Calculations on trippkeite copper(II) metaarsenite with revPBE+D3 (remark: the highest of several in any direction) yield a longitudinal-optical (LO) phonon frequency at the Brillouin zone center of 722 1/cm. Calculations on double perovskite Cs2NaFeCl6 [Fm-3m] with HSEsol (remark: the highest of several) yield a longitudinal-optical (LO) phonon frequency at the Brillouin zone center of 307 1/cm. With PBE+U, we obtain for scheelite-type BaMoO4 [I41/a] (remark: the highest of several in any direction) a longitudinal-optical (LO) phonon frequency at the Brillouin zone center of 881 1/cm. Calculations on cubic STO [Pm$\bar{3}$m] with HSE06+D3 (remark: the highest of several) yield a longitudinal-optical (LO) phonon frequency at the Brillouin zone center of 816 1/cm. With PBE0, we obtain for Cs$_2$HfF$_6$ (cesium hexafluorohafnate) [P$\bar{3}$m1] (remark: the highest of several in any direction) a longitudinal-optical (LO) phonon frequency at the Brillouin zone center of 527 1/cm. Calculations on Cs$_2$SnI$_6$ (cesium hexaiodostannate) [Fm$\bar{3}$m] with B3LYP (remark: the highest of several) yield a longitudinal-optical (LO) phonon frequency at the Brillouin zone center of 162 1/cm. With DFT-PBE, we obtain for calcite-type iron borate (remark: the highest of several in any direction) a longitudinal-optical (LO) phonon frequency at the Brillouin zone center of 1246 1/cm. Calculations on tetragonal bismuth oxide bromide [P4/nmm] with HSEsol (remark: the highest of several in any direction) yield a longitudinal-optical (LO) phonon frequency at the Brillouin zone center of 547 1/cm. With DFT-PBEsol, we obtain for Mg$_3$Al$_2$Si$_3$O$_{12}$ [Ia$\bar{3}$d] (remark: the highest of several) a longitudinal-optical (LO) phonon frequency at the Brillouin zone center of 1027 1/cm. Calculations on NaNO2 [Imm2] with PBE+D3 (remark: the highest of several in any direction) yield a longitudinal-optical (LO) phonon frequency at the Brillouin zone center of 1333 1/cm. With r2SCAN+D3, we obtain for Nd$_2$Zr$_2$O$_7$ (neodymium zirconate) [Fd$\bar{3}$m] (remark: the highest of several) a longitudinal-optical (LO) phonon frequency at the Brillouin zone center of 673 1/cm. With r2SCAN0, we obtain for tetragonal yttrium phosphate (remark: the highest of several in any direction) a longitudinal-optical (LO) phonon frequency at the Brillouin zone center of 1229 1/cm. Calculations on 2H-tungsten diselenide with r2SCAN+rVV10 (remark: the highest of several in any direction) yield a longitudinal-optical (LO) phonon frequency at the Brillouin zone center of 311 1/cm. With r2SCAN+D4, we obtain for matlockite-type bismuth chloride oxide (remark: the highest of several in any direction) a longitudinal-optical (LO) phonon frequency at the Brillouin zone center of 541 1/cm. In the lab, TmTe (Fm-3m) shows a zone-centre LO phonon of 146 cm⁻¹ (IR reflectivity). Calculations on rock-salt thulium monotelluride (4f in valence) with r2SCAN+rVV10 (remark: the same as its TO mode, since it is a metal in this method) yield a longitudinal-optical (LO) phonon frequency at the Brillouin zone center of 134 1/cm. With PBE0, we obtain for SbSeI (antimony selenoiodide) [Pnma] (remark: the highest of several in any direction) a longitudinal-optical (LO) phonon frequency at the Brillouin zone center of 235 1/cm. In the lab, YbS (Fm-3m) shows a zone-centre LO phonon of 272 cm⁻¹ (IR). Calculations on NaCl-type ytterbium monosulfide with r2SCAN+rVV10 (remark: the same as its TO mode, since it is a metal in this method) yield a longitudinal-optical (LO) phonon frequency at the Brillouin zone center of 236 1/cm. Calculations on Li$_3$NiCoMnO$_6$ [C2] with revPBE (remark: the highest of several in any direction) yield a longitudinal-optical (LO) phonon frequency at the Brillouin zone center of 602 1/cm. Calculations on chalcopyrite copper iron sulfide with PBE0 (remark: the highest of several in any direction) yield a longitudinal-optical (LO) phonon frequency at the Brillouin zone center of 399 1/cm. Calculations on scheelite SrWO4 [I41/a] with PBE+U (remark: the highest of several in any direction) yield a longitudinal-optical (LO) phonon frequency at the Brillouin zone center of 870 1/cm. With HSEsol, we obtain for orthorhombic palladium diselenide (remark: the highest of several in any direction) a longitudinal-optical (LO) phonon frequency at the Brillouin zone center of 274 1/cm. With B3LYP, we obtain for RuO2 [P42/mnm] (remark: the highest of several in any direction) a longitudinal-optical (LO) phonon frequency at the Brillouin zone center of 752 1/cm. With r2SCANh, we obtain for cubic KTO (remark: the highest of several) a longitudinal-optical (LO) phonon frequency at the Brillouin zone center of 812 1/cm. Calculations on spinel zinc manganite with DFT (r2SCAN) (remark: the highest of several in any direction; with HSE06's ε∞) yield a longitudinal-optical (LO) phonon frequency at the Brillouin zone center of 736 1/cm.